| Formula | Space group | System | Functional | Remark | Isotropic ⁹¹Zr hyperfine coupling a [MHz] |
|---|---|---|---|---|---|
| monoclinic ZrO<sub>2</sub> | - | F<sub>i</sub>-Nb<sub>Zr</sub> complex, charge +1, spin 1/2, about C1 symmetry, nucleus: Zr with 7 O at 2.05 to 2.28 Å, 4.27 Å from the atom with the most spin | r2SCAN on HSE06 geometries | a lower, rearranged state exists; the isotropic part is numerically unsure by about 3 MHz; the isotropic part lacks core polarization; in a test radical the isotropic part was over 25% off the all-electron value | -9.20 |
| ordered Hf<sub>0.5</sub>Zr<sub>0.5</sub>O<sub>2</sub> | Pc, monoclinic | H<sub>i</sub>-Sr<sub>Hf</sub> complex, polar orthorhombic phase, Hf and Zr in alternate (001) planes, charge 0, spin 1/2, about C1 symmetry, nucleus: Zr with 7 O at 2.02 to 2.31 Å, 2.1 Å from the atom with the most spin | PBEsol on HSE06 geometries | this charge is never the stable one; the isotropic part is numerically unsure by about 3 MHz; the isotropic part lacks core polarization | 10.9 |